DFT results

| Formula | Symmetry | Case | Theory | Remark | Result |
|---|---|---|---|---|---|
| TiNiSi2 | Pmn21 | - | optB86b-vdW | - | electronic DOS in a window of about ±0.2 eV centered on the Fermi energy 0.381 states/eV per atom |
| NbWTe5 | P21/m | - | TM | doubtful: it includes the strain energy of another functional's geometry | formation enthalpy -0.28 eV per atom |
| Cl | I-43m | - | DD-RSH-CAM | - | computed minimum direct band gap 7.746 eV |
| CrRu2ZnGa | Pmmn | - | PET-OMat-S (machine-learned potential) | - | formation enthalpy -0.07 eV per atom |
| W3Pt | Pm-3n | - | DFT-r2SCAN | - | Poisson's ratio (Voigt–Reuss–Hill average) 0.346; longitudinal wave velocity of the polycrystalline aggregate 4.831 km/s; polycrystalline transverse sound velocity 2.341 km/s; θD^el 312.9 K |
| ordered Cd0.8Hg0.2Se0.4Te0.6 | R3m | pressure: 1 GPa | Stillinger-Weber (force field) | - | volume 30.7 Å³ per atom |
| Mg6Pt2Ag | P-3m1 | - | optB86b-vdW | - | computed Eg 0.00 eV |
| Hf2FeZn | P4/mmm | - | DFT-PBEsol | - | frequency of the lowest Γ-point optical mode (negative values denote imaginary frequencies) 82.83 cm⁻¹ |
| TiSiO4 | I41/a | uniaxially strained by +3% along [110] | revTPSS | doubtful | hole eff. mass (directional harmonic avg.) 1.346 m₀ |
| kesterite Cu2ZnSiS4 | - | cell parameters taken from Cu2ZnGeS4 | DFT-PBEsol | - | hole eff. mass (directional harmonic avg.) 0.919 m₀; G_Hill 38.09 GPa; Hill Young's modulus EH 98.05 GPa; C11 109.1 GPa; C12 58.69 GPa |
| MnFe2Pt2Pd5 | P4/mmm | - | MACE-MPA-0 (machine-learned potential) | - | frequency of the lowest Γ-point optical mode (negative values denote imaginary frequencies) 42.31 cm⁻¹ |
| VWZn | P3m1 | - | MACE-MPA-0 (machine-learned potential) | - | bulk modulus B 183 GPa |